DFT results

Sc3HfAl8 (space group R3m, #160), Mg substituting for Sc (Mg_Sc) (next to 12 Al, 1 Hf and 3 Sc), 1 in 12 / SevenNet-l3i5 (machine-learned potential) / substitution energy 1.2 eV
B2 NiAl (space group Pm-3m), Pt substituting for Al, 1 in 16 / LDA (remark: doubtful: it includes the strain energy of another functional's geometry) / substitution energy 0.6 eV
NbIrCu4 (space group F-43m, #216), Zn substituting for Cu (Zn_Cu), 1 in 16 / r2SCAN+rVV10 / substitution energy -0.2 eV
Zr2AgS4 (space group I4_1/amd, #141), Hf substituting for Zr (Hf_Zr), 1 in 8 / PBEsol / substitution energy 0.1 eV
K2RuBr6 (space group Fm-3m), Se substituting for Br, 1 in 24 / LDA (remark: doubtful: it includes the strain energy of another functional's geometry) / substitution energy 1.7 eV
A15 Nb3Ge (space group Pm-3n), Ti substituting for Ge, 1 in 8 / rev-vdW-DF2 (remark: doubtful: it includes the strain energy of another functional's geometry) / substitution energy 0.4 eV
In5AlAs2Sb4 (space group P1, #1), P substituting for Sb (P_Sb) (site 2 of 4), 1 in 12 / SevenNet-l3i5 (machine-learned potential) / substitution energy -0.4 eV
YbNi4Cd (space group F-43m, #216), Cu substituting for Ni (Cu_Ni), 1 in 16 / mBEEF (remark: doubtful: it includes the strain energy of another functional's geometry) / substitution energy -0.1 eV
Hg3Se2Te (space group Cc), As substituting for Te, 1 in 6 / HSE06 (remark: doubtful: it includes the strain energy of another functional's geometry) / substitution energy 1.4 eV
In5AlP4Sb2 (space group P1, #1), Ge substituting for In (Ge_In) (site 1 of 5), 1 in 20 / r2SCAN+D3(BJ)-ATM (remark: doubtful) / substitution energy 0.9 eV
In5P2As3 (space group F222), Sn substituting for As (site 2 of 2), 1 in 9 / HSE06 / substitution energy 1.9 eV
MgHfZn11 (space group P-1, #2), Ga substituting for Zn (Ga_Zn) (next to 10 Zn), 1 in 22 / OFR2 (remark: doubtful: it includes the strain energy of another functional's geometry) / substitution energy 0.3 eV
MgCdSSe (space group P3m1), As substituting for S (site 3 of 3), 1 in 9 / r2SCAN+D3(BJ)-ATM / substitution energy 3.3 eV
orthorhombic silicon diarsenide, In substituting for Si (In_Si) (site 1 of 2), 1 in 16 / LDA (remark: doubtful: it includes the strain energy of another functional's geometry) / substitution energy 0.7 eV
Zr3Pt2AuAl3 (space group P31m, #157), Pd substituting for Pt (Pd_Pt), 1 in 6 / r2SCAN+rVV10 / substitution energy 1.0 eV
Hf2InTe4 (space group P2/m, #10), Ta substituting for Hf (Ta_Hf) (site 1 of 2), 1 in 8 / PBEsol / substitution energy 1.7 eV
tin ditelluride (SnTe2) (space group Pa-3, #205), I substituting for Te (I_Te), 1 in 16 / r2SCAN / substitution energy -0.7 eV
SrZnGa (space group P6_3/mmc, #194), Ni substituting for Zn (Ni_Zn), 1 in 8 / r2SCAN (remark: doubtful: it relaxed to a cell whose proportions differ from the given one's by over 8%) / substitution energy 0.4 eV
Ru3PtGa4 (space group R-3m, #166), Si substituting for Ga (Si_Ga) (14-fold site), 1 in 16 / GAM (remark: doubtful: it includes the strain energy of another functional's geometry) / substitution energy -1.1 eV
In2GaAs2Sb (space group P-3m1, #164), Ge substituting for Ga (Ge_Ga), 1 in 4 / PET-OMat-S (machine-learned potential) / substitution energy 0.2 eV
WPt6Ag (space group P4/mmm, #123), Li substituting for Ag (Li_Ag), 1 in 4 / MACE-MPA-0 (machine-learned potential) / substitution energy -1.5 eV
Ag2MnSnS4 (space group I-42m, #121), Co substituting for Ag (Co_Ag), 1 in 8 / r2SCAN+rVV10 / substitution energy 0.3 eV
Ta2WMoCo8 (space group P3m1, #156), Nb substituting for Ta (Nb_Ta) (next to 12 Co, 3 Ta and 1 W), 1 in 6 / r2SCAN / substitution energy 0.1 eV
Mg3Pb5S8 (space group Amm2, #38), Bi substituting for Mg (Bi_Mg) (site 1 of 2), 1 in 6 / LAK (remark: doubtful: it includes the strain energy of another functional's geometry) / substitution energy 3.3 eV
RhPdGa (space group I4mm, #107), Co substituting for Pd (Co_Pd), 1 in 9 / HSE06 / substitution energy 0.3 eV
ilmenite-type magnesium metagermanate (space group R-3, #148), Ni substituting for Mg (Ni_Mg), 1 in 8 / PBEsol / substitution energy 4.6 eV
Sr2Ir3AuGa4 (space group C222, #21), Pb substituting for Ga (Pb_Ga) (site 1 of 3), 1 in 12 / BEEF-vdW (remark: doubtful: it includes the strain energy of another functional's geometry) / substitution energy 1.4 eV
CuAlSSe (space group I212121), Ge substituting for Al, 1 in 8 / PET-OMAD-S (machine-learned potential) / substitution energy 2.2 eV
La4SnSe3 (space group I4/mmm), In substituting for Sn, 1 in 4 / PBEsol / substitution energy 0.9 eV
Cu2CdGeTe4 (space group I-42m), Ni substituting for Cd, 1 in 4 / HSE06 (remark: doubtful: it includes the strain energy of another functional's geometry) / substitution energy 0.9 eV
ZrAgZn2 (space group Fm-3m, #225), Mg substituting for Zn (Mg_Zn), 1 in 16 / r2SCAN+SOC / substitution energy 0.5 eV
MnFeSi4 (space group P4/mmm), Ga substituting for Si (next to 4 Mn and 1 Si), 1 in 36 / SevenNet-0 (machine-learned potential) / substitution energy 0.4 eV